compound; space group; system; functional; remark; result
amorphous SiO2 with 4.1 OH per nm²; -; reaction O-H* + SiMe(NMe2)3 → O-SiMe(NMe2)2* + HNMe2 (first ligand exchange), 1.45 nm² cell; r2SCAN+rVV10; one patch of a glass that a learned potential made; "pre-reaction HOMO level of the slab relative to E_vac -8.14 eV; E_LUMO of the slab vs. vacuum (before the step) -1.94 eV; Δμ⊥ per cell (TS minus unreacted surface, positive toward vacuum) 0.68 e Å"
Ir(111), with a quarter layer of O in fcc hollows (2×2); -; "I atom (in I3Ti; bonded to Ti) of reacted TiI4 (split into I3Ti (on Ir and O) and I (on Ir)), coverage 0.98 per nm²"; r2SCAN+rVV10; other products may be lower; "bond distance R(I–Ti) 2.65 Å; z − z(top heavy atom of the adsorbate-free surface) 3.9 Å"
bare GaN(10-10); -; ordered monolayer of the alcohol C8H18O (R-OH → RO* + H*, R = octyl, H* on a surface anion), 4.06 molecules per nm², 2 per cell; optB88-vdW on rev-vdW-DF2 geometries; "this kind of calculation missed its lab check; such changes were mostly too negative"; ΔΦ (vacuum level shift, no band bending) -0.32 eV
gaseous Mo(CO)4(SMe2); -; name: tetracarbonyl(dimethyl sulfide)molybdenum; G0W0@ωB97X-D3(BJ)//ωB97X-D3(BJ); not checked against measurements; binding energy of the occupied level numbered 25 from the HOMO, degenerate sets counted once 34.1 eV
amorphous GaZnO_x (Ga/Zn = 1/5); -; "Zn atom (bonded to 4 O; 3.14 Å from the defect) at interstitial H (charge +1; as a hydroxyl; nearest metals Zn at 2.3 Å, Zn at 2.4 Å, Zn at 2.4 Å, Ga at 2.6 Å and Zn at 3.1 Å)"; LAK on r2SCAN geometries; "such values missed their lab check; a learned potential made the glass; includes a lasting rearrangement of the glass; the sign means little, as η is near 1"; QCC C_Q for Zn-67 18.2 MHz
amorphous In-Ga-Zn oxide (In:Ga:Zn = 2:2:1); -; "metal with a share of the trapped electrons at interstitial H (charge -1; with two electrons trapped on metals)"; HSE06 ΔSCF on r2SCAN geometries; "not checked against measurements; a learned potential made the glass; without the cell's charged background, about 0.2 eV higher per unit of positive charge; some sites may ionize in a larger cell; some sites aren't minima in HSE06; some sites include a lasting rearrangement of the glass; most sites are probably less stable than at charge +1"; avg. ΔBE(In 3d) (19 sites bonded to 4 O, vs. mean In BE of the defect-free film) -0.45 eV
AlI3(ads) on (Al,Rh)-terminated RhAl(110) with Cl preadsorbed at 5.9 nm⁻²; -; 1.01 nm² surface supercell; r2SCAN+rVV10//rev-vdW-DF2; "the same calculation in rev-vdW-DF2 missed its lab check on clean surfaces; an adsorbate has partly split; a ligand has nearly left the adsorbed molecule; an adsorbed state may be short-lived; it may split as it lands"; adsorption energy penalty vs. the clean surface (positive = weaker binding) 1.06 eV
Si0.5Ge0.5(100)(2×1) with two H per dimer (one on each atom); -; etch step (*Ge)(*Si)(*SiH)GeF + HF(g) + H2O(g) → (*Ge)(*Si)GeF2 + *SiH2 + H2O(g) (HF breaking the Ge-Si dimer bond, with H2O as the proton's relay), Ge bound before reaction to one F (1.77 Å), two Si (2.40 and 2.46 Å) and another Ge (2.44 Å), of which the 2.46 Å bond breaks, 1.22 nm² in-plane cell; HSE06-D3(BJ)//r2SCAN+rVV10; "r2SCAN+rVV10 missed its lab check on barriers; one random arrangement of the alloy"; "energy barrier from the adsorbed reactants to the transition state 1.54 eV; barrier height relative to the separated reactants 0.65 eV; reverse barrier from the adsorbed products 1.52 eV"
reaction Hf(NH3)Cp2Cl2* → HfCp2Cl2* + NH3* on Hf/N-terminated HfN(100); -; -; r2SCAN+rVV10//rev-vdW-DF2; "the same calculation in rev-vdW-DF2 missed its lab check; only an estimate, as no saddle converged"; activation energy (Ea) relative to the adsorbed reactant state 0.16 eV
amorphous Ga-Zn oxide (Ga:Zn = 2:1); -; "Ga atom (neighbours O at 1.78, 1.80 and 1.80 Å; nearest metal Zn at 2.99 Å; 2.55 Å from the defect) at an O vacancy (charge +2; the missing O was bonded to 3 Ga and 1 Zn; nearest metals Ga at 2.4 Å, Ga at 2.4 Å, Ga at 2.5 Å, Zn at 2.7 Å and Zn at 3.0 Å)"; r2SCAN ΔSCF; "not checked against measurements; a learned potential made the glass; includes a lasting rearrangement of the glass; without the cell's charged background, about 0.2 eV higher per unit of positive charge"; Ga 2p core-level binding energy shift relative to the Ga average in the defect-free film 1.08 eV
α-aluminum oxide; -; Y–Mg defect pair (Y_{Al}–Mg_{Al}), charge 0, spin 1/2, about C1 symmetry, nucleus: Y with 8 O at 2.07 to 3.05 Å, part of the defect, 4.12 Å from the atom with the most spin; PBEsol on HSE06 geometries; -; net spin within the atom's Voronoi cell 0.014 electrons
InSb (F-43m) at a substitutional Sn doping level of 9.0×10²⁰ cm⁻³ (In-site dopant fraction x = 6.25%); -; neutral dopants in a periodic supercell, lattice constants fixed at the undoped r2SCAN+rVV10 values, without SOC; r²SCAN; "the same calculation in HSE06 missed its lab check; the mass is rough, as the band is strongly mixed; the sampled k-points may miss some valleys"; "electron conductivity effective mass 0.206 m0; ωp (unscreened) 2.46 eV"
surface obtained by adding 0.8 HBr units per nm² to clean Ge(100) with p(2×2) dimer buckling; -; recoil ejection of GeBr from the surface, 1.28 nm² cell, 0 K, initial velocity along the outward normal given to the whole GeBr unit, which is anchored by 3 Ge-Ge bonds and whose Ge sits 2.23 Å below the top atom; r²SCAN; Bader's method divides the host's own bonds unreliably; "initial Bader charge of the Ge recoil atom 0.33 e; average net atomic charge (Bader) per Ge atom bonded to it before the recoil is applied 0.09 e"
(2 1 1)-oriented lithium fluoride surface; Fm-3m; Li atom 0.79 Å beneath the outermost atom of a slab with a stepped cut, thickness 15.5 Å, in-plane cell 5.64 Å × 6.91 Å; r²SCAN; the clean faces are a reconstruction, which may need heat to form; "QTAIM atomic charge 0.91 e; d_min(Li-F) 1.836 Å"
Si(110) slab with the remaining surface sites capped by H atoms; -; "reaction SnH3* + H* → SnH2* + H2(g) (elimination from an adsorbed fragment; the group's H leaves with the other site's H) at two bonded surface atoms (Si-SnH3 and Si-H), 1.25 nm² surface cell"; rev-vdW-DF2//r2SCAN+rVV10; "not checked against measurements; the path's product lies well above the lowest"; reverse barrier from the adsorbed products 0.08 eV
missing oxygen atom in amorphous In-Sc oxide with an In-to-Sc atomic ratio of 5:1; -; averaged over sites, Fermi level at EC, chemical potential from ½O2; r²SCAN; "a learned potential made the glass; not checked against measurements"; E_f (q = +2) 2.67 eV
monoclinic HfO2; P21/c; Mg on Hf's site next to a vacancy of O, on the O site with 4 Hf neighbours at a mean 2.20 Å, net spin 1 μB at charge -1 and 0 μB at charge -2, in a metastable form at charge -1; r²SCAN; "the host also self-traps holes; such energies were too low in their lab check"; "Eem^vert (h⁺ capture, initial q = -2) 2.62 eV; vertical excitation energy from the VBM to the defect level, initial charge state -1 4.49 eV"
wurtzite Zn0.67Mg0.33O with La on 4.17% of the cation sites and compensating vacancies on 2.08% of the cation sites; -; stress-free, one quasi-random Zn29Mg16La2O48 cell; r²SCAN; not checked against measurements; piezoelectric coupling coefficient kt^2 14.1 %
gaseous CF2ClBr; -; name: bromochlorodifluoromethane; binary-encounter-Bethe (BEB) theory on G0W0 levels//ωB97X-D3(BJ); not checked against measurements; incident electron energy at maximum ionization cross section 82 eV
interstitial hydrogen in amorphous indium aluminum oxide (In:Al = 2:1); -; averaged over sites; HSE06 + transition-state theory with r2SCAN prefactors; "a learned potential made the glass; not checked against measurements; in r2SCAN it would probably ionise first at some sites"; "log₁₀ Γ (Γ in s⁻¹), minimum-barrier H hop between metal sites, charge -1, T = 100 °C 2.1; log₁₀ Γ (Γ in s⁻¹), minimum-barrier H hop between metal sites, charge -1, T = 250 °C 5.2; log₁₀ Γ (Γ in s⁻¹), minimum-barrier H hop between metal sites, charge -1, T = 400 °C 7.0"
the transition state of the gas-phase ligand exchange VOCl3 + Al(C2H5)3 → VO(C2H5)Cl2 + Al(C2H5)2Cl; -; singlet path, step 1 of 2; ωB97X-D3(BJ); -; "modulus of the imaginary frequency ω‡ 104 cm-1; length of the extra oxygen-aluminum bond connecting the two reaction partners 2.05 Å; Mayer bond order for the additional inter-reactant O-Al bond 0.32; Hirshfeld group charge Q of the atoms originating from the first reactant 0.14 e"
silicon-rich hydrogenated amorphous silicon nitride (SiN:H) with 13% H (modelled as Si52N56H16); -; reaction Si-N + HCl → Si-Cl + H-N of one molecule with one Si-N bond, lowest found in a search over such bonds; r2SCAN+rVV10; "barely checked against measurements; the glass is a bond-switching model; probably about 0.2 eV too low, to judge by coupled cluster on molecules; the attacked bond doesn't fully break"; energy of the activated complex relative to the free gas and the bare glass -0.28 eV
the gas-phase insertion SiH2I2 + SiHCl → SiH2ClSiHI2; -; -; ωB97X-D3(BJ); -; "ΔSr(T = 298 K, P = 1 bar) -158.8 J/(mol K); change in zero-point energy on reaction 9.7 kJ mol⁻¹"
the aqueous cleavage of the Si-Si bond of Si(OH)3-Si(SiH3)(GeH3)2 (a cluster model of SiGe) by HF2⁻; -; 3 further explicit waters, etchant at 1 mol/L, associative path; ωB97M-V/SMD//B3LYP-D4; this method missed its lab check; "electronic complexation energy (reactant complex minus separated reactants) -63.7 kJ mol⁻¹; electronic energy of TS1 (Si–F bond formation) relative to the isolated reactants -24.8 kJ mol⁻¹; electronic energy ΔE of the first intermediate (an adduct) with the separated reactants as zero -48.0 kJ mol⁻¹; ΔEel(TS2, Si–Si cleavage) vs. separated reactants -35.7 kJ mol⁻¹; electronic energy of IM2 (bond cleaved, new group attached to the centre) with respect to the isolated reactants -62.0 kJ mol⁻¹; third-step (H transfer) transition-state electronic energy relative to the reactants at infinite separation -47.6 kJ mol⁻¹"
gas-phase abstraction MoHCp(CO)3 + NH2 → MoCp(CO)3 + NH3; -; -; ωB97X-D3(BJ); -; "Mo–H bond distance (reacting bond, first reactant) 1.70 Å; Mayer bond order (MBO) of the reactive Mo–H bond in the first reactant 0.72; Hirshfeld charge q_Mo in reactant 1 0.30 e"
A-type lanthana; -; N–F defect pair (N_{O}–F_{O}), charge -1, spin 1/2, on the O site with 6 La at a mean 2.73 Å and the O site with 4 La at a mean 2.39 Å, about Cs symmetry, nucleus: La with 7 O at 2.31 to 2.77 Å, 3.96 Å from the atom with the most spin; r2SCAN on HSE06 geometries; "hardly checked against measurements for such a metal; this charge is never the stable one; the defect's images may have set the spin's place; the orbital term is left out, and may be large; the isotropic part lacks core polarization"; "¹³⁹La Fermi contact hyperfine coupling 13.6 MHz; lanthanum-139 axial hyperfine parameter b (with A∥ = a + 2b) 0.28 MHz"
tetragonal BTO; P4mm; Gd on the Ba site; HSE; "the perfect host is probably unstable at 0 K; the host's gap is unsure; this method missed its lab check; 4f levels left out"; "(+1/0) charge transition level above the VBM 3.34 eV; (+1/0) charge transition level below the CBM 0.00 eV"
W2N; I41/amd; free-standing 0.55 nm diameter [110] nanowire, 12 atoms per repeat, as W8N4, 300 K, current along the wire; RPBE on rescaled r2SCAN geometries; "not checked against measurements; partly reconstructed from the ideal cut; functionals differ widely on its moments; its moments gain little, and may vanish with more k-points"; "conductance in the ballistic limit (Fermi energy shifted by -0.2 eV) 0.821 G₀; conductance in the ballistic limit (Fermi energy shifted by -0.1 eV) 0.761 G₀; conductance in the ballistic limit (Fermi energy shifted by +0.1 eV) 1.00 G₀; conductance in the ballistic limit (Fermi energy shifted by +0.2 eV) 0.666 G₀"
amorphous In-Ga oxide (In:Ga = 1:5); -; "O atom (bonded to 1 In and 2 Ga; 2.47 Å from the defect) at an O vacancy (charge +2; the missing O was bonded to 1 In and 2 Ga; nearest metals In at 2.3 Å, Ga at 2.5 Å, Ga at 2.9 Å, Ga at 3.1 Å and Ga at 3.3 Å)"; r²SCAN; "such values missed their lab check; a learned potential made the glass; includes a lasting rearrangement of the glass"; "¹⁷O quadrupole coupling constant (C_Q) 6.32 MHz; quadrupolar asymmetry 0.44"
interstitial B at the Σ5 (310)[001] symmetric tilt grain boundary in CsCl-type NiAl; -; one B atom per 0.52 nm² of boundary, pulled along its normal at 0 K with the lateral lattice held, 112-site bicrystal 5.7 Å across at its narrowest with boundaries 13 Å apart; r²SCAN; not checked against measurements; ideal tensile strength change vs. pristine GB 10.4 %
dangling bond of Ge3≡Ge• type near the Ge(001)/HfO2 interface; -; 0.6 Å into the Ge from interface 1, the upper (001) face of Ge against HfO2, total charge 0, reaction: Ge• + HCl → Ge-Cl + H; r2SCAN+rVV10; "one path at one site in one model; the released atom ends up bonded, not free; an end point may not be fully relaxed; more than one step, with one saddle converged; not checked against measurements"; backward barrier 0.45 eV
single gas-phase pair of neutral Os and Hg atoms; -; lowest electronic state found, head-on collision, vs. center-of-mass energy; scalar-relativistic CCSD(T); not checked against measurements; closest-approach distance at 300 eV 1.029 Å